Computed values

[r²SCAN ΔSCF on r²SCAN+rVV10 geometries] clean RuAl(110) surface, surface Ru atom (bonded to H, 6 Al and 4 Ru, and to C of the adsorbate; 0.1 Å above the adsorbate-free surface's top heavy atom; one of 2 alike) beside intact adsorbed NiCp2, at a coverage of 1.00/nm² (remark: its lab check passed, but had no case like this; partly dissociated, with a bond stretched by over 18%): Ru 3d5/2 binding energy shift relative to the substrate peak = 0.11 eV, ΔBE_initial(Ru 3d5/2) vs. substrate peak = 0.15 eV, final-state component of the Ru 3d5/2 CLS (referenced to the substrate line) = -0.04 eV